Simulation summary

vitreous Zr₂Al₂O₇, reaction Zr-O + H2 → Zr-H + H-O of one molecule with one Zr-O bond, at one 2.17 Å bond picked as typical, with the attacked Zr bonded to 7 O, and the leaving O to 1 Al and 2 Zr at angles of 97° and 107° to the bond by r²SCAN+rVV10 (remark: a learned potential made the glass; other bonds change too; the attacked bond doesn't fully break) → ZPVE contribution to the reaction energy ΔEr (w.r.t. the gas-phase reactant and guest-free glass) 0.24 eV
(101̄0) surface of AlN, otherwise clean, reaction OH* + H* → O* + H2(g) (elimination from an adsorbed fragment; the group's H leaves with the other site's H, and its O atom bonds to that site) at two bonded surface atoms (Al-OH and N-H), 1.23 nm² cell by r²SCAN+rVV10 → ΔZPE of the reaction to the separated products -0.32 eV
hydroxylated (0001) surface of α-Al₂O₃ with a bridging OH density of 15.3 nm⁻², reaction O-AlMe(OiPr)* + OH → O-Al(OH)(OiPr)* + Me (ligand's substitution by a radical; following O-H* + AlMe2(OiPr) → O-AlMe(OiPr)* + CH4; the grafted Al is bonded to one O and one OH of the surface), 1.37 nm² cell by r²SCAN+rVV10 → ΔE_ZPE of the overall reaction, from separated reactants to separated products 0.00 eV
clean Ta(110), reaction MoOCl4 → MoOCl3* + Cl* (dissociative adsorption), 1.23 nm² cell by r²SCAN+rVV10 (remark: other bonds change too) → ΔE_ZPE of the product state, referenced to the separated reactants 0.01 eV
NH₂/NH-terminated a-Si₃N₄ (4.3 NH₂ nm⁻², 4.3 NH nm⁻²), etch step (*N)3SiF + HF(g) → (*N)2SiF2 + *NH (HF breaking the Si-N back bond, with a neighbouring group of the surface as the proton's relay), at the Si that starts bonded to F at 1.60, N at 1.73, N at 1.76 and N at 1.78 Å, whose 1.78 Å bond breaks, 1.16 nm² cell by r²SCAN+rVV10 (remark: its edge-sharing tetrahedra may be unusually reactive; one patch of a glass that a learned potential made; one site of one small amorphous model; the surface is metastable, as it has a lower form) → vibrational zero-point correction to the product energy with respect to the infinitely separated reactants 0.13 eV
otherwise H-saturated Ge(110), reaction SiCl3* + H* → SiCl2* + HCl(g) (elimination from an adsorbed fragment; the group's Cl leaves with the other site's H) at two bonded surface atoms (Ge-SiCl3 and Ge-H), 1.36 nm² cell by r²SCAN+rVV10 (remark: a state with two lone dangling bonds may have a lower, spin-polarized form; other bonds change too) → ΔZPE of reaction (to separated products) -0.05 eV
otherwise clean Si(001)-2×1 with rebonded SB steps, reaction Cl* + H* → HCl(g) (recombinative desorption) at the two atoms of the upper terrace's last dimer (Si-Cl and Ge-H), 4.73 nm² cell by r²SCAN+rVV10 (remark: a bare dimer is flat rather than buckled in some state; a structure isn't fully relaxed; other bonds change too; the steps were kept buckled, though a level form with spins is lower in some methods) → ΔZPE of reaction (to separated products) -0.07 eV
Ti(0001) with 7.6×10¹⁴ F/cm² on its terrace, etch step *TiF2 + *F → TiF3(g) (the Ti is an adatom, and takes F from the terrace), 1.19 nm² cell by r²SCAN+rVV10 (remark: r2SCAN+rVV10's magnetism here may be an artefact; the open-shell product is less sure) → ΔZPE of reaction with the products at infinite separation -0.04 eV
vitreous TeO₂, reaction Te-O + HF → Te-F + H-O of one molecule with one Te-O bond, at one 2.13 Å bond picked as typical, with the attacked Te bonded to 4 O, and the leaving O to 2 Te at an angle of 132° to the bond by r²SCAN+rVV10 (remark: a learned potential made the glass; other bonds change too; the molecule splits at another bond first; the attacked bond doesn't fully break) → ZPVE contribution to the reaction energy ΔEr (w.r.t. the gas-phase reactant and guest-free glass) 0.09 eV
a-SiO₂ with 4.1 Si-CH₃ groups/nm², etch step (*O)2Si(CH3)2 + HF(g) + NH3(g) → (*O)SiF(CH3)2 + *OH + NH3(g) (HF breaking the Si-O back bond, with NH3 as the proton's relay), at the Si that starts bonded to O at 1.64, O at 1.65, C at 1.84 and C at 1.85 Å, whose 1.64 Å bond breaks, 1.45 nm² cell by r²SCAN+rVV10 (remark: may include the release of crowding strain; one patch of a glass that a learned potential made; one site of one small amorphous model) → ZPE contribution to the overall reaction energy (reactants and products both separated) 0.08 eV
vitreous Al₃O₃N, reaction Al-O + HCl → Al-Cl + H-O of one molecule with one Al-O bond, at one 1.72 Å bond picked as typical, with the attacked Al bonded to 3 O and 1 N, and the leaving O to 3 Al at angles of 109° and 144° to the bond by r²SCAN+rVV10 (remark: a learned potential made the glass; other bonds change too; the molecule falls apart with no barrier; the attacked bond doesn't fully break) → ZPVE contribution to the reaction energy ΔEr (w.r.t. the gas-phase reactant and guest-free glass) 0.19 eV
bare RuO2(110), etch step ClF3(g) → ClF (near the surface, with no covalent bond to it) + 2 F (each on 1 Ru) (ClF3 breaking its Cl-F bond), 1.18 nm² cell by r²SCAN+rVV10 (remark: r2SCAN+rVV10's magnetism here may be an artefact) → zero-point contribution to the reaction energy, referenced to the separated reactants and taken to the product 0.02 eV
Si(100) 2×1 with both atoms of every dimer bearing one F, etch step (*Si)2(*SiF)SiF + F(g) → (*Si)2SiF2 + *SiF• (F• breaking the Si-Si dimer bond), 1.18 nm² cell by r²SCAN+rVV10 → zero-point contribution to the reaction energy, referenced to the separated reactants and taken to the product 0.06 eV
surface-fluorinated bixbyite In₂O₃(111) (F coverage: 3.4 atoms/nm²), ligand transfer F* + HCOOH → HCOO* + HF, which hands HCOO to a top In atom (originally bonded to 3 O and 3 F), 1.78 nm² cell by r²SCAN+rVV10 (remark: the ligand ends on another atom) → zero-point contribution to the reaction energy with reactants and products both at infinite separation -0.10 eV
clean strained Si(001)-(2×1), ε∥ = +3.0%, reaction In (adatom) + Si (top layer) → In (top layer) + Si (adatom) (an adatom's exchange into the top layer), 2.51 nm² cell by r²SCAN+rVV10 (remark: a bare dimer is flat rather than buckled in some state; on this stretched face a flat dimer may be lower) → change in zero-point energy on reaction 0.00 eV
amorphous Zn2SiO4, reaction Si-O + HCl → Si-Cl + H-O of one molecule with one Si-O bond, at one 1.63 Å bond picked for a low transition state, with the attacked Si bonded to 4 O, and the leaving O to 1 Si and 2 Zn at angles of 98° and 110° to the bond by r²SCAN+rVV10 (remark: a learned potential made the glass; other bonds change too; the molecule splits at another bond first) → ZPVE contribution to the reaction energy ΔEr (w.r.t. the gas-phase reactant and guest-free glass) 0.15 eV
bare (100) facet of TaC, etch step XeF2(g) → 2 F (each on 1 Ta) + Xe (on 1 Ta) (XeF2 breaking its Xe-F bond), 1.29 nm² cell by r²SCAN+rVV10 → zero-point contribution to the reaction energy, referenced to the separated reactants and taken to the product 0.04 eV
vitreous SnO₂, reaction Sn-O + HCl → Sn-Cl + H-O of one molecule with one Sn-O bond, at one 1.92 Å bond picked for a low transition state, with the attacked Sn bonded to 6 O, and the leaving O to 2 Sn at an angle of 140° to the bond by r²SCAN+rVV10 (remark: a learned potential made the glass; other bonds change too; the molecule falls apart with no barrier; the attacked bond doesn't fully break) → ZPVE contribution to the reaction energy ΔEr (w.r.t. the gas-phase reactant and guest-free glass) 0.17 eV
vitreous Na₂Si₂O₅, reaction Na-O + HF → Na-F + H-O of one molecule with one Na-O bond, at one 2.24 Å bond picked as typical, with the attacked Na bonded to 5 O, and the leaving O to 1 Si and 4 Na at angles of 96°, 99°, 101° and 170° to the bond by r²SCAN+rVV10 (remark: a learned potential made the glass; other bonds change too; the molecule falls apart with no barrier; the attacked bond doesn't fully break) → ZPVE contribution to the reaction energy ΔEr (w.r.t. the gas-phase reactant and guest-free glass) 0.09 eV
otherwise hydrogen-terminated InN(0001) 2×2 surface with nitrogen adatoms, reaction SiH3* + H* → SiH4(g) (recombinative desorption) at an adatom and the nearest rest atom (N-SiH3 and In-H), 1.30 nm² cell by r²SCAN+rVV10 (remark: a structure isn't fully relaxed; the reference surface relaxed to a lower form) → ΔZPE of reaction (to separated products) -0.03 eV